Calculated properties

At the rev-vdW-DF2 level, the neutral B self-interstitial (B_{i}) in Nb5B2As [Fmmm] (32-atom simulation cell, with respect to the elemental phases) (remark: doubtful: it includes the strain energy of another functional's geometry) shows a formation energy E_f of 2.25 eV.

According to r2SCAN, N substituting for O (next to 2 Ta) in Ba2FeTaO6 [P4/mmm] (1 in 24) (remark: not the ground state; doubtful) has a net spin magnetisation per cell of 18.99 μ_B.

At the MS0 level, a neutral Mg-site vacancy (V_{Mg}) in magnesium germanium phosphide (MgGeP2) [P-4m2] (32-atom simulation cell, with respect to the elemental phases) shows a formation energy E_f of 3.97 eV.

According to LDA, ordered BaSe0.75Te0.25 [Pmmm] has a K0 of 43 GPa.

At the MACE-MPA-0 (machine-learned potential) level, the (100) facet of NiYSiN [P4/nmm] (thickness t = 9.0 Å) shows a γ_surf of 1.59 J m⁻².

According to PBEsol, La2MoO6 [I41/acd] has a ΔHf of -2.99 eV atom⁻¹.

According to r2SCAN, Mg2VO3 [Immm] has a length of lattice vector a of 2.959 Å, a length of lattice vector b of 4.251 Å and a unit cell dimension c of 9.061 Å.

According to PBEsol, a neutral K-site vacancy (V_{K}) (site 2 of 2) in potassium indium bromide K3In2Br5 [I4/mmm] (30-atom simulation cell, with respect to the elemental phases) has a formation energy E_f of 3.10 eV.

According to HSE06, the magnesium indium gallium oxide MgIn3Ga2O8 [Imm2] (remark: doubtful: it includes the strain energy of another functional's geometry) has a ΔHf of -1.80 eV atom⁻¹.

At the HSE06 level, intermetallic Sc3RhNi2Sn3 [P-62m] shows an average DOS within approximately ±0.2 eV of the Fermi level of 0.292 states/eV per atom.

According to BLYP, the (10-11) facet of silver tin selenide Ag4Sn2Se5 [R-3m] (thickness t = 3.6 Å) has an average DOS within approximately ±0.2 eV of the Fermi level of 0.734 states/eV per atom.

At the PBEsol level, the (110) facet of intermetallic FeCo5 [P4/mmm] (thickness t = 10.4 Å) shows a magnetization M of 1.83 μB/atom.

At the r2SCAN level, Ga incorporated on the Cd sublattice (Ga_{Cd}) (site 2 of 3) in ordered Mg0.25Cd0.75Te [Cm] (1 of 12 replaced) (remark: doubtful: the moment doesn't fit the electron count, so bands are partly filled on this k-mesh) shows a net spin magnetisation per cell of 0.629 μ_B and a largest atomic spin magnetic moment of 0.154 μ_B.

According to HSE03, neutral antisite W on the Ta sublattice (W_{Ta}) (site 1 of 3) in tantalum tungsten carbide Ta6WC7 [C2/m] (56-atom simulation cell) has an average DOS within approximately ±0.4 eV of the Fermi level of 0.291 states/eV per atom.

According to vdW-DF-cx, the (10-10) facet of AlGa5N3As3 [P31m] (thickness t = 5.3 Å) has an ionisation energy of 5.08 eV.

At the HSE06 level, ordered In0.1Ga0.3Al0.6As0.6Sb0.4 [C2] shows a mean atomic volume of 25.9 Å3/atom.

At the r2SCAN level, Si incorporated on the In sublattice (Si_{In}) in AlInBP3 [Pmn21] (1 of 4 replaced) (remark: doubtful) shows a substitution energy of 0.77 eV.

At the r2SCAN level, Zn incorporated on the Pd sublattice (Zn_{Pd}) in intermetallic NbRh2Pd [P4/mmm] (1 of 8 replaced) shows a length of lattice vector a of 3.952 Å, a unit cell dimension c of 3.767 Å, an average distance from the dopant site to its 12 nearest neighbors of 2.744 Å and a relative change in volume per atom of -0.182 %.

According to PBEsol, intermetallic Cu9Al2In [Immm] has an average DOS within approximately ±0.4 eV of the Fermi level of 0.265 states/eV per atom, a maximum zone-centre vibrational frequency of the computational cell of 309.0 cm⁻¹ and an energy of mixing ΔE_mix (reference states: Cu3Al and Cu3In, both in space group Fm-3m) of 1.912 meV/atom.

At the MACE-MPA-0 (machine-learned potential) level, neutral antisite Cu on the As sublattice (Cu_{As}) in calcium copper arsenide CaCu6As2 [P4/mmm] (36-atom simulation cell, with respect to the elemental phases) shows a formation energy E_f of 0.80 eV.

According to LDA, Cl substituting for Se in 2H-NbSe2 [P63/mmc] (1 in 16) (remark: doubtful: it includes the strain energy of another functional's geometry) has a substitution energy of -1.23 eV.

According to WC, intermetallic SrMgAgZn [R3m] has an average DOS within approximately ±0.4 eV of the Fermi level of 0.527 states/eV per atom.

According to r2SCAN, Pt incorporated on the Y sublattice (Pt_{Y}) in rock-salt yttrium mononitride (1 of 16 replaced) has a length of lattice vector a of 4.865 Å, an average distance from the dopant site to its 6 nearest neighbors of 2.469 Å and a relative change in volume per atom of -1.853 %.

At the rVV10 level, an atomically thin sheet of AlPSe3 [R3] (2L) (remark: doubtful: the gap is so narrow that the bands may be inverted) shows an average electron effective mass of 0.21 mₑ.